At the HSE level, O on C's site in 4H-SiC (space group P63mc) (on the quasi-cubic site of C, net spin 1 μB at charge +1 and 0 μB at charge 0, in a metastable form at charge +1) (remark: such values missed their lab check) shows a relaxation energy (charge +1, from the geometry of charge 0) of 1.48 eV, a Huang Rhys factor (charge +1, from the geometry of charge 0) of 39, an effective phonon energy (charge +1, along the +1/0 configuration coordinate) of 36 meV, a relaxation energy (charge 0, from the geometry of charge +1) of 0.45 eV, a Huang Rhys factor (charge 0, from the geometry of charge +1) of 11 and an effective phonon energy (charge 0, along the +1/0 configuration coordinate) of 34 meV. At the DD-r2SCAN level, Ge$_{Si}$-H$_{i}$ in diamond cubic silicon (space group Fd-3m) (N↑ − N↓ equivalent to 0 μB at q = +1 and 1 μB at q = 0) (remark: one charge is never the lowest (negative U); such values missed their lab check) shows a relaxation energy (charge +1, from the geometry of charge 0) of 0.04 eV, a Huang Rhys factor (charge +1, from the geometry of charge 0) of 1.4, an effective phonon energy (charge +1, along the +1/0 configuration coordinate) of 31 meV, a relaxation energy (charge 0, from the geometry of charge +1) of 0.04 eV, a Huang Rhys factor (charge 0, from the geometry of charge +1) of 1.3 and an effective phonon energy (charge 0, along the +1/0 configuration coordinate) of 30 meV. At the DD-r2SCAN level, B$_{Si}$-H$_{i}$ in beta-silicon nitride (space group P6$_{3}$/m) (overall spin moment 0 μB when the defect charge is 0, 1 μB when it is -1, metastable arrangement when it is 0) (remark: a lower electronic state was found; one charge is never the lowest (negative U); such values missed their lab check) shows a relaxation energy (charge 0, from the geometry of charge -1) of 4.93 eV. At the HSE level, H$_{i}$-N$_{i}$ in m-hafnium oxide (overall spin moment 0 μB when the defect charge is +2, 1 μB when it is +1, metastable arrangement when it is +2) (remark: one charge is never the lowest (negative U); from an extrapolated curve; such values missed their lab check) shows a relaxation energy (charge +1, from the geometry of charge +2) of 4.77 eV.